Task: estimate the TASK result for an interstitial H atom near the interface of a SiO2 layer on Si(110) (Δz = 0.1 Å into Si from interface 2, 2 Si bonded in the +1 state, 1 Si in the -1 state) (remark: one site in one model; its depth differs with its charge; the same calculation in HSE06 missed its lab check).
Answer: E(+1/-1) − E_V, with E_V of Si 0.54 eV